First-principles data

* XeF₂ (xenon difluoride) in I4/mmm, no. 139: r²SCAN+rVV10 electron occupation of the 5p subshell per xenon atom 4.6, barycentre of the filled part of the Xe 5p band referenced to the valence band edge Ev -2.58 eV, electron occupation of the 2p subshell per fluorine atom 5.5, barycentre of the filled part of the F 2p band referenced to the valence band edge Ev -2.68 eV
* Cl₆Ge₂Mn in C2/m, no. 12: DFT-HSE06 calculated smallest valence-to-conduction band separation at the same k-point 3.94 eV
* Ni₃SnS₄ (nickel tin sulfide) in C2, no. 5: DFT-r2SCAN plasma frequency 0.40 eV, Fermi velocity vF (rms) 1.05 ×10⁵ m/s, ρ·λ 351 ×10⁻¹⁶ Ω m², minimum plasma frequency 0.30 eV, largest principal value of ωp 0.48 eV, electrical resistivity times electron mean free path (ρ·λ) for transport along the best axis 264 ×10⁻¹⁶ Ω m²
* Sr5GeBi2 in Pnma: r²SCAN+rVV10 average Bader charge of Sr 1.32 e, average Bader charge of Ge -2.45 e, average Bader charge of Bi -2.06 e
* RbBa2PuBr8 in Pmmm: DFT-HSE06 calculated smallest valence-to-conduction band separation at the same k-point 3.04 eV
* LaAu₂Ga₂ intermetallic in I4/mmm, no. 139: DFT-r2SCAN imaginary part of the interband dielectric function at 3 eV 6.8, imaginary part of the interband dielectric function at 5 eV 8.7
* CoNiRh intermetallic in P2₁/m, no. 11: DFT-r2SCAN nearest-neighbour spacing d(Co–Co) 2.45 Å, first-neighbor distance r(Co–Ni) 2.50 Å, first-neighbor distance r(Co–Rh) 2.52 Å
* Ti(N₃)Cl₃ (titanium azide trichloride) in P-1, no. 2: r²SCAN+rVV10 mh* (16° from b*) 3.5 m0, effective hole mass along a direction 28° from the a axis 9.2 m0, valence-band hole effective mass at an angle of 16° to c 11 m0
* Zr₂TiNi₂ intermetallic in Immm, no. 71: DFT-r2SCAN ħω_p (intraband, unscreened) 3.65 eV, smallest principal Drude plasma energy ħω_p 3.34 eV, lowest plasmon energy 15.76 eV, Q_LSP (−ε′/ε″) at 633 nm 0.41, absorptance averaged over the solar spectrum in the opaque limit 37 %, visible transmittance T_vis at a film thickness of 10 nm 25 %
* MgCoIn₂ intermetallic in Cmcm, no. 63: DFT-r2SCAN Curie point temperature 282 K, T_MFA 387 K, ΘCW 387 K, spin wave (SW) bandwidth WSW 378 meV
* RhVTe₄ (rhodium vanadium telluride) in P2/m, no. 10: r²SCAN+rVV10 mean atomic volume 25.2 Å^3/atom
* BaBeO₄Si in Cm, no. 8: DFT-r2SCAN m*h,b 1.0 m0, effective hole mass along a direction 7° from the a axis 2.3 m0, hole effective mass mh* at 7° from the (001) normal 18 m0